| Compound | Space group | System | Theory | Remark | Result |
|---|---|---|---|---|---|
| tetragonal NTi2 | P42/mnm | Ru_{i} migration | RPBE on r²SCAN geometries | not checked against measurements; a lower, disordered structure isn't counted | migration barrier Em (∥ [001]) 0.16 eV; activation energy for migration in three dimensions 1.90 eV; dissolution energy of Ru at the rate-limiting saddle point (reference: bulk ruthenium) 4.48 eV |
| gas-phase reaction Al(CH3)Cl2 → AlCl2 + CH3 | - | - | ωB97M-V//PBE0-D3(BJ) | not checked against measurements | enthalpy of reaction at 298 K 359.0 kJ mol⁻¹ |
| gaseous TeH(NEtMe) | - | name: (ethylmethylamido)hydridotellurium | CCSD(T)//ωB97X-D3(BJ) | not checked against measurements; the ion is at best metastable | first adiabatic ionization energy 7.44 eV |
| wurtzite GaN:Sc with 25% cation substitution and Sc columns running along the c axis | - | no applied stress or strain, Ga36Sc12N48 cell, mono-domain | LDA | not checked against measurements | elastic tensor component C11 304 GPa; elastic tensor component C12 147 GPa; elastic tensor component C13 123 GPa; elastic tensor component C33 287 GPa; elastic tensor component C44 79 GPa |